Computed values

Formula & Symmetry & Functional & Remark & Result \\
\hline
In$_{2}$PSb & No. 122 & PET-OMAD-S (machine-learned potential) & - & elastic modulus C$_{44}$ 34.03 GPa; Voigt-Reuss-Hill Poisson ratio ν$_{VRH}$ 0.302; Vickers hardness H$_{V}$ from an empirical formula 3.663 GPa; v$_{L}$ (polycrystal) 3.991 km s⁻¹; shear sound speed (polycrystalline) 2.124 km s⁻¹; Debye temperature (elastic) 228.6 K \\
AlB$_{6}$Hf$_{2}$ & No. 191 & PET-OMat-S (machine-learned potential) & - & elastic modulus C$_{44}$ 155.5 GPa; Voigt-Reuss-Hill Poisson ratio ν$_{VRH}$ 0.174; v$_{L}$ (polycrystal) 7.145 km s⁻¹; shear sound speed (polycrystalline) 4.488 km s⁻¹; Debye temperature (elastic) 693.6 K \\
AsLi$_{6}$Sb & No. 187 & SevenNet-0 (machine-learned potential) & - & elastic modulus C$_{44}$ 12.27 GPa; Voigt-Reuss-Hill Poisson ratio ν$_{VRH}$ 0.284; v$_{L}$ (polycrystal) 4.354 km s⁻¹; shear sound speed (polycrystalline) 2.392 km s⁻¹; Debye temperature (elastic) 301.8 K \\
AlCa$_{2}$Cu$_{3}$Ge$_{4}$ & No. 115 & MACE-MPA-0 (machine-learned potential) & - & elastic modulus C$_{44}$ 36.18 GPa; Voigt-Reuss-Hill Poisson ratio ν$_{VRH}$ 0.296 \\
In$_{3}$ScTi$_{3}$ & No. 176 & MACE-MPA-0 (machine-learned potential) & - & elastic modulus C$_{44}$ 25.85 GPa; Voigt-Reuss-Hill Poisson ratio ν$_{VRH}$ 0.338; v$_{L}$ (polycrystal) 4.395 km s⁻¹; shear sound speed (polycrystalline) 2.175 km s⁻¹; Debye temperature (elastic) 267.5 K \\
Ag$_{5}$La$_{4}$Sr & No. 123 & PET-MAD-S 1.6 (machine-learned potential) & - & elastic modulus C$_{44}$ 16.31 GPa; Voigt-Reuss-Hill Poisson ratio ν$_{VRH}$ 0.387; v$_{L}$ (polycrystal) 2.939 km s⁻¹; shear sound speed (polycrystalline) 1.264 km s⁻¹; Debye temperature (elastic) 140.3 K \\
AlPt$_{6}$Zn$_{8}$ & No. 148 & PET-OMAD-S (machine-learned potential) & - & elastic modulus C$_{44}$ 27.13 GPa; Voigt-Reuss-Hill Poisson ratio ν$_{VRH}$ 0.375; v$_{L}$ (polycrystal) 4.004 km s⁻¹; shear sound speed (polycrystalline) 1.791 km s⁻¹; Debye temperature (elastic) 239.7 K \\
As$_{2}$CaCu$_{2}$ & No. 164 & PET-OMAD-S (machine-learned potential) & doubtful: the cell is unstable against strain in DFT & elastic modulus C$_{44}$ 33.30 GPa; Voigt-Reuss-Hill Poisson ratio ν$_{VRH}$ 0.344; v$_{L}$ (polycrystal) 4.312 km s⁻¹; shear sound speed (polycrystalline) 2.102 km s⁻¹; Debye temperature (elastic) 265.4 K \\
As$_{2}$GaPd$_{7}$ & No. 139 & MACE-MPA-0 (machine-learned potential) & - & elastic modulus C$_{44}$ 53.89 GPa; Voigt-Reuss-Hill Poisson ratio ν$_{VRH}$ 0.358; v$_{L}$ (polycrystal) 4.435 km s⁻¹; shear sound speed (polycrystalline) 2.085 km s⁻¹; Debye temperature (elastic) 275.7 K \\
Hf$_{5}$Si$_{4}$ & No. 193 & SevenNet-0 (machine-learned potential) & - & elastic modulus C$_{44}$ 45.51 GPa; Voigt-Reuss-Hill Poisson ratio ν$_{VRH}$ 0.325 \\
SrIrCoB2 & I-4m2 & PET-OMat-S (machine-learned potential) & - & elastic modulus C$_{44}$ 33.86 GPa; Voigt-Reuss-Hill Poisson ratio ν$_{VRH}$ 0.242; v$_{L}$ (polycrystal) 4.850 km s⁻¹; shear sound speed (polycrystalline) 2.830 km s⁻¹; Debye temperature (elastic) 376.4 K \\
Ni5Ga2Sb & I4/mmm & PBEsol & - & elastic modulus C$_{44}$ 89.78 GPa; Voigt-Reuss-Hill Poisson ratio ν$_{VRH}$ 0.341; v$_{L}$ (polycrystal) 5.334 km s⁻¹; shear sound speed (polycrystalline) 2.623 km s⁻¹; Debye temperature (elastic) 381.1 K \\